Within MACE-MPA-0 (machine-learned potential), PtNa2 (#194) (+1.5% biaxial (10-10) strain at constant perpendicular cell length) is found to have a strain energy of 1.338 meV per atom and an average in-plane stress (σxx + σyy)/2 (tensile > 0) of 0.629 GPa. Within PET-OMAD-S (machine-learned potential), rutile (titanium dioxide) (+2% [001] uniaxial strain) is found to have a strain energy of 4.448 meV per atom and a uniaxial stress (+ tensile, − compressive) of 6.947 GPa. Within RPBE, yttrium niobate (#13) ((010) biaxial strain, ε = -1%) is found to have a strain energy of 2.348 meV per atom and an average in-plane stress (σxx + σyy)/2 (tensile > 0) of -3.019 GPa. Within MACE-MPA-0 (machine-learned potential), AlFe2B2 MAB phase ((001) biaxial strain, ε = +1.6%) is found to have a strain energy of 5.447 meV per atom and an average in-plane stress (σxx + σyy)/2 (tensile > 0) of 6.006 GPa. Within PET-OMat-S (machine-learned potential), Pd5PtGe2Si (#6) (+1% [100] uniaxial strain) is found to have a strain energy of 0.324 meV per atom and a uniaxial stress (+ tensile, − compressive) of 0.303 GPa. ordered W0.75Mo0.25O3 (#25) (-1.5% [010] uniaxial strain) was studied in hybrid DFT (HSE06) (remark: doubtful: it includes the strain energy of another functional's geometry), where its strain energy equals 0.123 meV per atom. ilmenite-type manganese metastannate ((0001) biaxial strain, ε = +3%) was studied in rigid-ion Morse (force field), where its strain energy equals 20.18 meV per atom and its average in-plane stress (σxx + σyy)/2 (tensile > 0) equals 8.592 GPa. Within EAM (force field), Ni2Fe (#65) (+1.5% biaxial (100) strain at constant perpendicular cell length) is found to have a strain energy of 8.233 meV per atom and an average in-plane stress (σxx + σyy)/2 (tensile > 0) of 7.714 GPa. HfAsI (P3m1) (+2% biaxial strain in the (0001) plane) was studied in PET-OMAD-S+D3(BJ) (machine-learned potential), where its strain energy equals 6.673 meV per atom and its average in-plane stress (σxx + σyy)/2 (tensile > 0) equals 2.040 GPa. Within PET-OMat-S (machine-learned potential), Pd3Pt3CoMn (#115) (-1.2% [001] uniaxial strain) is found to have a strain energy of 0.714 meV per atom and a uniaxial stress (+ tensile, − compressive) of -1.312 GPa. rock-salt sodium bromide ((111) biaxial strain, ε = +0.75%) was studied in DFT (PBE), where its strain energy equals 0.157 meV per atom and its average in-plane stress (σxx + σyy)/2 (tensile > 0) equals 0.257 GPa. BaNCSCl (#11) (uniaxially strained by +3% along [010], zero transverse strain) was studied in DFT (PBE), where its strain energy equals 2.401 meV per atom and its uniaxial stress (+ tensile, − compressive) equals 1.170 GPa. Within PET-MAD-S 1.6 (machine-learned potential), cubic scandium nitride ((111) biaxial strain, ε = +2%) is found to have a strain energy of 12.80 meV per atom and an average in-plane stress (σxx + σyy)/2 (tensile > 0) of 8.834 GPa. Within PET-OMAD-S (machine-learned potential), ordered Sn0.25Si0.75O2 (#10) (-1.5% [001] uniaxial strain) is found to have a strain energy of 1.530 meV per atom and a uniaxial stress (+ tensile, − compressive) of -3.726 GPa. W2InCuO8 (#3) (uniaxially strained by +2% along [001], zero transverse strain) was studied in DFT (PBEsol), where its strain energy equals 2.780 meV per atom. wurtzite gallium phosphide (#186) (applied [0001]–[11-20] shear of +1.8%) was studied in revPBE, where its strain energy equals 0.888 meV per atom and its τ equals 0.743 GPa. Within DFT (r2SCAN), ZrSi4GeN8 (#82) ((001) biaxial strain, ε = -1.6%) is found to have a strain energy of 4.440 meV per atom and an average in-plane stress (σxx + σyy)/2 (tensile > 0) of -3.946 GPa. Sr2Na2CS (#174) (+3% [0001] uniaxial strain) was studied in SevenNet-l3i5+D3(BJ) (machine-learned potential), where its strain energy equals 3.037 meV per atom and its uniaxial stress (+ tensile, − compressive) equals 1.513 GPa. Within PET-OMat-S (machine-learned potential), SnTiBa2O6 (#123) ((001) biaxial strain, ε = +1.5%) is found to have a strain energy of 5.260 meV per atom and an average in-plane stress (σxx + σyy)/2 (tensile > 0) of 3.927 GPa. tausonite (STO) (+1.6% [110] uniaxial strain) was studied in rigid-ion Morse (force field), where its strain energy equals 2.364 meV per atom and its uniaxial stress (+ tensile, − compressive) equals 3.885 GPa. ordered Hf0.5Ti0.5O2 (#18) (applied [100]–[010] shear of +4.5%) was studied in DFT-LDA, where its strain energy equals 7.846 meV per atom and its τ equals 5.148 GPa. Within DFT (PBE), AlIn2As2Sb (#44) (applied [010]–[001] shear of +2.25%) is found to have a strain energy of 1.571 meV per atom and a τ of 0.767 GPa. silica (#182) ((10-10) biaxial strain, ε = +1.2%) was studied in Vashishta (force field), where its strain energy equals 1.076 meV per atom and its average in-plane stress (σxx + σyy)/2 (tensile > 0) equals 0.938 GPa. silver selenide (#19) ((001) biaxial strain, ε = +0.75%) was studied in PET-MAD-S 1.6 (machine-learned potential), where its strain energy equals 0.450 meV per atom and its average in-plane stress (σxx + σyy)/2 (tensile > 0) equals 0.498 GPa.